Calculated properties

Calculations on YIr4Ga6 (I-42m) with LDA yield a theoretical bandgap energy of 0.0 eV. With r2SCAN, we obtain for neutral Si on the C site (site 4 of 6) in ordered Ge<sub>2.5</sub>Si<sub>1.5</sub>C<sub>3</sub> (P1) (28-atom cell, from the pure elements) a formation energy of 1.7 eV.